La2CuPd5Ni4 (Cmmm) was studied in MACE-MPA-0 (machine-learned potential), where its compression modulus equals 118 GPa. Within r²SCAN, BaGa2Se4 (Cccm) is found to have a compression modulus of 29 GPa. IrRh$_3$Al$_{12}$ (Imm2, orthorhombic) was studied in PET-MAD-S 1.6 (machine-learned potential), where its compression modulus equals 133 GPa. TiAuZn$_2$ (Fm$\bar{3}$m, cubic) was studied in PET-OMAD-S (machine-learned potential), where its compression modulus equals 134 GPa. IrRh2Al3 (P4/mmm) was studied in GGA-PBEsol, where its compression modulus equals 224 GPa. Within GGA-PBEsol, InGa$_3$N$_2$As$_2$ (P3m1, trigonal) is found to have a compression modulus of 88 GPa. Cu$_3$TaSSe$_3$ (R3m, rhombohedral) was studied in GGA-PBEsol, where its compression modulus equals 41 GPa. RhCu$_5$ (R32, rhombohedral) was studied in MACE-MPA-0 (machine-learned potential), where its compression modulus equals 150 GPa. Within GGA-PBEsol, Cd$_3$Zn$_3$Te$_4$Se$_2$ (Cm, monoclinic) is found to have a compression modulus of 48 GPa. Within PET-OMAD-S (machine-learned potential), Cd3Zn2Te5 (Cm) is found to have a compression modulus of 43 GPa. Within PET-MAD-S 1.6 (machine-learned potential), Ba2Ag4SnGe3 (Amm2) is found to have a compression modulus of 58 GPa. Sr$_2$Ca$_2$SiGe (Imma, orthorhombic) was studied in r²SCAN, where its compression modulus equals 34 GPa. Within SevenNet-l3i5 (machine-learned potential), CdSbO$_3$ (R3, rhombohedral) is found to have a compression modulus of 103 GPa. Pt$_5$Cu$_4$ (I4/mmm, tetragonal) was studied in MEAM (force field), where its compression modulus equals 201 GPa. Within MACE-MPA-0 (machine-learned potential), Rb$_2$ZrCl$_4$Br$_2$ (I4/m, tetragonal) is found to have a compression modulus of 4 GPa. Within SevenNet-l3i5 (machine-learned potential), Co$_2$Ag$_2$Cu (R3m, rhombohedral) is found to have a compression modulus of 147 GPa.